With RPBE//rev-vdW-DF2, we obtain for the elementary step HCHO* → CH<sub>2</sub>* + O* on the Ru(0001) surface precovered by 3.1 Me-amd nm⁻² (1.59 nm² cell, Me-amd: N,N'-dimethylacetamidinate) (remark: the clean surface's cell may differ in width) a transition-state destabilization relative to the clean surface, both energies referenced to the gas (positive = less stable) of 0.78 eV.